First-principles data

Calculations on the gas-phase protolysis Ru(CH3)Cp(CO)2 + CH3OH → Ru(CH3O)Cp(CO)2 + CH4 with transition-state theory with Eckart tunneling on r²SCAN-D4//ωB97X-D3(BJ) (remark: the same calculation in ωB97M-V missed its lab check on rates) yield a log10 of the rate constant in cm³ molecule⁻¹ s⁻¹ (100 °C, high-pressure limit) of -38.9, a log10 of the rate constant in cm³ molecule⁻¹ s⁻¹ (200 °C, high-pressure limit) of -33.7, a log10 of the rate constant in cm³ molecule⁻¹ s⁻¹ (300 °C, high-pressure limit) of -30.3 and a log10 of the rate constant in cm³ molecule⁻¹ s⁻¹ (400 °C, high-pressure limit) of -27.9.